P–Zr pair (neutral atoms, isolated), lowest electronic state found, unrestricted calculation
functional: scalar-relativistic r²SCAN
net number of unpaired spins (1.1 Å apart): 3
net number of unpaired spins (1.2 Å apart): 3
net number of unpaired spins (1.3 Å apart): 3
net number of unpaired spins (1.4 Å apart): 3
net number of unpaired spins (1.5 Å apart): 3
net number of unpaired spins (1.8 Å apart): 1

an isolated pair of neutral Se and Ru atoms, lowest electronic state found, spin-unrestricted
functional: scalar-relativistic r²SCAN
net number of unpaired spins (0.35 Å apart): 0.00
net number of unpaired spins (0.4 Å apart): 0.00
net number of unpaired spins (0.45 Å apart): 0.00
net number of unpaired spins (0.5 Å apart): 2
net number of unpaired spins (0.6 Å apart): 2
net number of unpaired spins (0.7 Å apart): 2

Al–Ta pair (neutral atoms, isolated), lowest electronic state found, unrestricted calculation
functional: scalar-relativistic LDA
remark: unlike r2SCAN's
net number of unpaired spins (1.6 Å apart): 0.00
net number of unpaired spins (1.8 Å apart): 0.00
net number of unpaired spins (2 Å apart): 0.00
net number of unpaired spins (2.2 Å apart): 4
net number of unpaired spins (2.4 Å apart): 4

Sb–W pair (neutral atoms, isolated), lowest electronic state found, unrestricted calculation
functional: scalar-relativistic Hartree-Fock
remark: unlike r2SCAN's
net number of unpaired spins (0.4 Å apart): 3
net number of unpaired spins (1.4 Å apart): 5
net number of unpaired spins (1.5 Å apart): 5
net number of unpaired spins (1.6 Å apart): 5

In–Sb pair (neutral atoms, isolated), lowest electronic state found, unrestricted calculation
functional: scalar-relativistic MP2
remark: unlike r2SCAN's
net number of unpaired spins (2.2 Å apart): 0.00

K–Sc pair (neutral atoms, isolated), lowest electronic state found, unrestricted calculation
functional: scalar-relativistic r²SCAN
net number of unpaired spins (1.2 Å apart): 2
net number of unpaired spins (1.3 Å apart): 2
net number of unpaired spins (1.4 Å apart): 2
net number of unpaired spins (1.5 Å apart): 2
net number of unpaired spins (1.6 Å apart): 2
net number of unpaired spins (1.8 Å apart): 2

an isolated pair of neutral Sc and In atoms, lowest electronic state found, spin-unrestricted
functional: scalar-relativistic r²SCAN
net number of unpaired spins (1.3 Å apart): 4
net number of unpaired spins (1.4 Å apart): 4
net number of unpaired spins (1.5 Å apart): 4
net number of unpaired spins (1.6 Å apart): 2
net number of unpaired spins (1.8 Å apart): 2
net number of unpaired spins (2 Å apart): 2

Ca–Ti pair (neutral atoms, isolated), lowest electronic state found, unrestricted calculation
functional: scalar-relativistic r²SCAN
net number of unpaired spins (2 Å apart): 4